First-principles data

According to r2SCAN, the scandium gallium magnesium oxide ScGaMgO₄ (R3m, No. 160) has a lattice constant a of 3.304 Å and a lattice constant c of 25.06 Å.

According to r2SCAN, a neutral Ru-on-Mn antisite (site 2 of 4) in NbMn8Ru3 (P3m1) (36-atom cell) has a mean outward shift of the defect site's first shell of neighbours of 0.057 Å and a largest shift of a host atom of 0.061 Å.

According to PET-OMat-S+D3(BJ) (machine-learned potential), substitutional Bi on the Cd site (Bi_Cd) in Cu₂CdSiS₂Se₂ (C2, No. 5) (1 out of 4) has a substitution energy of 1.7 eV.

At the PBEsol level, SrCu₂GeS₄ (P3₂21, No. 154) shows a calculated widest gap near the Fermi level of 1.133 eV and a calculated gap between filled and empty levels of 1.133 eV. When SrCu2GeS4 (trigonal) is measured, the band gap is 2.8 eV.

At the EAM (force field) level, intermetallic TiPtCo₂ (P2₁/m, No. 11) shows a shear modulus (Hill average) of 45.45 GPa, a Young's modulus (Hill average) of 125.6 GPa, a highest zone-centre vibration of the computed cell of 303.6 cm⁻¹, a Poisson's ratio (Hill average) of 0.382, a longitudinal speed of sound in a polycrystal of 4.609 km/s and a transverse speed of sound in a polycrystal of 2.015 km/s.

At the HISS level, an intermetallic Pt₅Au(110) slab (P4/mmm, No. 123) (9.9 Å thick film) (remark: doubtful: it includes the strain energy of another functional's geometry) shows a surface energy of 1.9 J/m2.

At the PET-MAD-S 1.6 (machine-learned potential) level, Ba₄Na₄Se₃SF₄ (I4mm, No. 107) shows a formation energy of -2.7 eV/atom.

At the PBEsol level, Y₃ScAl₂In₂N₈ (P2/m, No. 10) shows a formation energy of -1.1 eV/atom.

At the r2SCAN level, the (100) face of strontium palladium silicide SrPdSi₃ (I4mm, No. 107) (8.5 Å thick film) (remark: doubtful) shows a density of states within about 0.2 eV of the Fermi level of 0.337 states/eV per atom.

According to PBEsol, substitutional Bi on the Ge site (Bi_Ge) in copper titanium germanide CuTiGe (I4/mmm, No. 139) (1 out of 18) has a density of states within about 0.4 eV of the Fermi level of 0.423 states/eV per atom.

According to PBEsol, Pt substituting for Au (14-fold site) in CaAu6Si2 (P4/mmm) (1 in 24) has a substitution energy of -0.2 eV.

According to LAK, a neutral Sb vacancy (V_Sb) in Al₃PAsSb (C222₁, No. 20) (24-site supercell, all Δμ = 0 relative to the elemental phases) (remark: doubtful: it includes the strain energy of another functional's geometry) has a formation energy of 3.6 eV.